1. Sc3Am(BO3)4 [C2]: r²SCAN average volume per atom 11.0 Å^3/atom
2. ordered Mg0.5Zn0.5Pt [P4/mmm]: r²SCAN Pt 5d partial density of states at the Fermi level per eV per Pt atom 0.16, Zn 3d partial density of states at the Fermi level per eV per Zn atom 0.009
3. MnHfF6 [Fm-3m]: r2SCAN+U Néel temperature 1.9 K, magnetic transition temperature (MFA) 2.7 K, Curie–Weiss temperature -3.9 K, magnon bandwidth 0.34 meV
4. Ta5SnB2 [I4/mcm]: r²SCAN average net Bader charge per Ta atom 0.84 e, average net Bader charge per Sn atom -1.30 e, average net Bader charge per B atom -1.45 e
5. Ca3Ni2 [Cmmm]: r²SCAN average net Bader charge per Ca atom 1.12 e, average net Bader charge per Ni atom -1.37 e
6. VPdPt2 [P4/mmm]: r²SCAN site-projected magnetic moment of V 1.64 μB, site-projected magnetic moment of Pd -0.13 μB, site-projected magnetic moment of Pt -0.15 μB
7. Cr2O3 [Pbcn]: HSE magnitude of the largest Cr magnetic moment within atomic spheres 2.41 μB [experiment: Cr2O3 (corundum, R-3c): ordered moment 2.76 μB (for Cr)]
8. BaAgI3 [C2/m]: r2SCAN+rVV10 shifted to the HSE06 gap refractive index n for 589 nm light polarised at 35° to the c axis 2.11, b-axis refractive index at 589 nm 2.14, 589 nm refractive index along an indicatrix axis inclined at 34° to a 2.17
9. CuFeCrO4 [P4122]: r2SCAN+U net magnetic moment μ 1.00 Bohr magnetons per atom
10. Cs4CuAuAs2 [C2/m]: r2SCAN+rVV10 average net Bader charge per Cs atom 0.70 e, average net Bader charge per Cu atom -0.09 e, average net Bader charge per Au atom -0.59 e, average net Bader charge per As atom -1.05 e
11. ZrCoGa5 [P4/mmm]: r²SCAN unscreened free-electron (Drude) plasma energy 5.05 eV, lowest of the three principal unscreened plasma energies 3.31 eV, lowest plasmon excitation energy 15.35 eV, αs (opaque sample) 44 %, luminous transmittance of a 10 nm thick film 23 %, spectral width of the hyperbolic regime 0.00 eV
12. La3RhIr2Sn3 [P-62m]: r²SCAN density of states at the Fermi level with spin-orbit coupling 0.68 per eV per atom
13. Na2HgOBr2 [Cmcm]: r2SCAN+rVV10 shifted to the HSE06 gap na(589 nm) 1.74, b-axis refractive index at 589 nm 1.82, index of refraction along c at a wavelength of 589 nm 1.86
14. Ta5Nb2W5 [C2/m]: r²SCAN electronic density of states at the Fermi level N(EF) 0.81 per eV per atom
15. Mg2Rh4Pt2B [I4/mmm]: r²SCAN (remark: metallic, and in good metals electrons carry most of the heat) Pugh's ratio B/G 2.38, longitudinal sound velocity 5.28 km/s, S-wave velocity VS 2.74 km/s, vm 3.06 km/s, T_Debye 379 K, lower limit of lattice thermal conductivity 1.0 W m-1 K-1
16. Sc5NbGa6 [C2/m]: r²SCAN (remark: metallic, and in good metals electrons carry most of the heat) Pugh's ratio B/G 1.91, longitudinal sound velocity 5.24 km/s, S-wave velocity VS 2.91 km/s, vm 3.24 km/s, T_Debye 368 K, lower limit of lattice thermal conductivity 0.89 W m-1 K-1
17. (XeF2)(N2O4) [P-1]: r2SCAN+rVV10 energy above the convex hull 106 meV/atom, E_coh 2.91 eV atom⁻¹, crystal density 3.18 g/cm^3, formation energy per atom including spin-orbit coupling -0.393 eV atom⁻¹
18. Cs3PuO4(OH)2·H2O [P21/c]: r²SCAN average volume per atom 16.5 Å^3/atom
19. Sr5Ga2P6 [Pbam]: r2SCAN+SOC spin splitting ΔEVB 0.00 meV, valence-band spin-splitting coefficient α 0.00 eV Å, spin-orbit-induced spin splitting in the conduction band 0.00 meV, conduction-band spin-splitting coefficient α 0.00 eV Å
20. AmSb [Fm-3m]: r2SCAN+rVV10 imaginary part of the interband dielectric function at 0.5 eV 23, imaginary part of the interband dielectric function at 0.75 eV 8.7, imaginary part of the interband dielectric function at 1 eV 5.8, imaginary part of the interband dielectric function at 1.25 eV 23, imaginary part of the interband dielectric function at 1.5 eV 11, imaginary part of the interband dielectric function at 2 eV 6.5
21. GaAlS3 [P21/m]: r2SCAN+rVV10 hole mass 7° off the a-axis 0.47 m_e, hole effective mass at 7° from the normal to the ab plane 3.3 m_e, mh* along b 5.5 m_e
22. TaGa2Al [I-4m2]: r²SCAN shear elastic modulus 105 GPa, E-modulus 254 GPa, Poisson coefficient 0.21, crystal density 9.28 g/cm^3, bulk modulus −V(∂P/∂V) 146 GPa, universal anisotropy factor AU 0.21
23. Ca2GaSn2 [C2/m]: r²SCAN real part of the dielectric function at 633 nm 4.8, Im(ε) at 633 nm 22
24. C15H10Br4N2 [P-1]: r2SCAN+rVV10 mean Bader atomic volume of carbon 10.0 Å3, mean Bader atomic volume of hydrogen 6.8 Å3, mean Bader atomic volume of nitrogen 14.3 Å3, mean Bader atomic volume of bromine 34.6 Å3